crystal & symmetry & system & method & result & observed \\
\hline
LaAcO$_2$Te & Cmcm & - & HSE06 & enthalpy of formation -2.5 eV atom⁻¹ & - \\
Hf$_2$TaO$_5$N & P2$_1$/c & - & HSE06 & average volume per atom 11 Å3/atom & - \\
Tl2Sn2Te3 & R-3m & - & r²SCAN+rVV10 & theoretical density 7.41 g/cc; E$_{coh}$ 3.03 eV atom⁻¹ & - \\
Zr$_4$Fe$_7$Si & P$\bar{3}$m1 & - & r²SCAN & mean E$_{vac}$ for a set of vacancies 2.79 eV & - \\
ZnBe$_3$Se$_4$ & I$\bar{4}$2m & Li-on-Zn substitution & the study of a defect (r²SCAN+rVV10, against HSE06's band edges, with one trapped carrier's self-interaction removed) & defect formation energy E$_f$ (E$_F$ at midgap, most favorable chemical potentials) -0.31 eV & - \\
Li48TcO22N & Pm & - & r²SCAN & enthalpy of formation -1.7 eV atom⁻¹ & - \\
Y$_8$AgIn$_7$O$_{24}$ & P$\bar{1}$ & - & r²SCANh & enthalpy of formation -2.7 eV atom⁻¹ & - \\
RbY$_{21}$Co$_{14}$Si$_{14}$Cl$_{14}$ & P$\bar{3}$ & - & r²SCAN+rVV10 & enthalpy of formation -1.2 eV atom⁻¹ & - \\
BaVO3Br & Pnma & - & r²SCAN0 & enthalpy of formation -2.7 eV atom⁻¹ & - \\
Mg$_3$WN$_4$ & Pmc2$_1$ & - & r²SCAN+rVV10 & theoretical density 5.06 g/cc; energy relative to competing phases 22 meV/atom; E$_{coh}$ 5.21 eV atom⁻¹ & - \\
Cu2FeSiS4 & Pmn21 & - & r²SCAN & theoretical density 3.94 g/cc; energy relative to competing phases -9 meV/atom; E$_{coh}$ 4.18 eV atom⁻¹ & density = 3.85 g/cm³ (orthorhombic, calculated from X-ray cell) \\
Pt2SiP2Se & Pca21 & (010) surface, slab: large & the study of adsorption in HSE06 (starting from r²SCAN+rVV10's structures) & adsorption energy E$_{ads}$ of CO calculated with the HSE06 hybrid functional -1.09 eV & - \\